Calculated properties

* Zr3MgN [Pmmm], ε_[100] = -3.6%, uniaxial: r²SCAN lowest q = 0 optical phonon frequency ν_opt (minus sign if imaginary) 121.7 cm^-1
* chromium diboride [P6_3/mmc]: SevenNet-l3i5 (machine-learned potential) lowest q = 0 optical phonon frequency ν_opt (minus sign if imaginary) 72.62 cm^-1